First-principles data

Formula  Space group  Case  Theory  Remark  Highest zone-center phonon [cm⁻¹]  observed
NiAg8  I4/mmm  -  PET-OMat-S (machine-learned potential)  without LO-TO splitting  158  -
rhombohedral TaRu2CrN4  #160  -  PET-OMat-S (machine-learned potential)  without LO-TO splitting  617  -
tetragonal WRu8  #139  -  PBEsol  without LO-TO splitting  233  -
tetragonal Ti3Fe2Pt  #123  -  PBEsol  without LO-TO splitting  336  -
Ba3Sr3Zn2CdGa3  Imm2  -  PET-OMAD-S (machine-learned potential)  without LO-TO splitting  114  -
cubic Mg6PbO8  #225  -  MACE-MPA-0 (machine-learned potential)  without LO-TO splitting  565  -
hexagonal CsNbS2  #187  -  vdW-DF-C09  without LO-TO splitting  405  -
LiPd2  Fd-3m  -  PBEsol  without LO-TO splitting  329  -
CoPtRu6Si8  Pm  -  MACE-MPA-0 (machine-learned potential)  without LO-TO splitting  405  -
trigonal GeGaBiSe  #156  -  PET-OMat-S+D3(BJ) (machine-learned potential)  without LO-TO splitting  275  -
α-arsenic  -  +2% uniaxial deformation along [1-100]  LDA  without LO-TO splitting  234  unstrained As (R-3m): highest zone-centre phonon 257 cm⁻¹ (A1g mode, crystalline As, Raman spectroscopy)
trigonal PbGeTeO6  #149  -  MACE-MPA-0 (machine-learned potential)  without LO-TO splitting  667  -